DFT results

PBEsol on HSE06 geometries gives a manganese-on-silicon substitution in 3C-silicon carbide (3C polytype, charge 0, spin 3/2, about Cs symmetry, nucleus: Mn with 4 C at 1.97 to 1.99 Å, part of the defect and with the most spin) (remark: transition-metal guests' couplings missed their lab check; the orbital term is left out, and may be large) an A_iso(⁵⁵Mn) of -60.9 MHz and a ⁵⁵Mn anisotropic hyperfine coupling b (A∥ = a + 2b) of 16.2 MHz.
HSE gives As on N's site next to Mn on Ga's site in wurtzite GaN (space group P63mc) (charge -1, spin 5/2, about C3v symmetry, nucleus: Mn with 3 N at 2.05 Å and 1 As at 2.35 Å, part of the defect and with the most spin) (remark: transition-metal guests' couplings missed their lab check; the orbital term is left out, and may be large) an A_iso(⁵⁵Mn) of -88.4 MHz and a ⁵⁵Mn anisotropic hyperfine coupling b (A∥ = a + 2b) of -2.18 MHz.